DFT results

Formula & Space group & Functional & Remark & Lowest optical phonon at the zone centre (negative if imaginary) [cm⁻¹] \\
\hline
CdZnGe & Cmcm & hybrid DFT (HSE06) & doubtful: it relaxed to a cell whose proportions differ from the given one's by over 8% & -64.55 \\